{"compound": "H-decorated O vacancy near the interface of amorphous Al₂O₃ on amorphous InGaZn₄O₇", "system": "at a depth of 0.1 Å in amorphous Al₂O₃ from interface 1", "method": "DFT-HSE06", "remark": "one site in one model; a metastable level; the glass itself may hold the carrier; the passivant doesn't stay bonded at the defect; includes a wider rearrangement of the stack; its depth differs with its charge; this method missed its lab check", "+2/+1 CTL referenced to the VBM of amorphous InGaZn₄O₇ [eV]": 0.41}
{"compound": "In-Ga-Zn oxide (amorphous, 10:1:1 metal atomic ratio)", "system": "In atom (with a share of the trapped electrons; neighbours O at 2.09, 2.15, 2.34 and 2.37 Å; nearest metal Zn at 3.14 Å; 1.75 Å from the defect) at an O vacancy (charge 0; the missing O was bonded to 2 In and 1 Zn; nearest metals In at 1.7 Å, In at 1.9 Å, Zn at 2.1 Å, In at 3.4 Å and In at 3.5 Å)", "method": "r2SCAN ΔSCF", "remark": "not checked against measurements; a learned potential made the glass; it may ionize in a larger cell", "In 3d BE shift vs. mean In BE of the defect-free film [eV]": -0.82}